Calculated properties

Compound  Case  Theory  Net spin on the atom (in its Voronoi cell) [electrons]
silicon-I  Co_{Si} defect, charge -1, spin 1, about Cs symmetry, nucleus: Si with 1 Co at 2.31 Å and 3 Si at 2.33 to 2.38 Å, 2.31 Å from the atom with the most spin, mean of 2 alike  PBEsol on HSE06 geometries  0.093
monoclinic zirconia  Cu_{Zr} defect, charge -2, spin 1/2, about C1 symmetry, nucleus: Zr with 7 O at 2.01 to 2.31 Å, 3.6 Å from the atom with the most spin  PBEsol on HSE06 geometries  0.005